We ran HSE06 hybrid DFT on Pa4AmO10 (R-3m, no. 166) and found that its computed energy band gap is 0.00 eV. When ZrCoAl4 (Pmma, no. 51) is calculated with r2SCAN meta-GGA, the computed energy band gap is 0.00 eV.